Simulation summary

r²SCAN on HSE06 geometries gives Nb on Hf's site next to a vacancy of O in monoclinic HfO2 (space group P21/c) (charge 0, spin 1/2, on the O site with 4 Hf at a mean 2.20 Å, about C1 symmetry, nucleus: Hf with 6 O at 2.03 to 2.24 Å, 3.41 Å from the atom with the most spin) a spin-up minus spin-down electron count in the atom's Voronoi cell of 0.005 electrons.
PBEsol on HSE06 geometries predicts that the C–C complex (C_Si–C_Si) in 4H-silicon carbide (4H polytype, charge +1, spin 1/2, on the quasi-cubic site of Si and the quasi-cubic site of Si, about C1 symmetry, nucleus: Si with 4 C at 1.87 to 1.90 Å, 1.9 Å from the atom with the most spin) has a spin-up minus spin-down electron count in the atom's Voronoi cell of 0.011 electrons.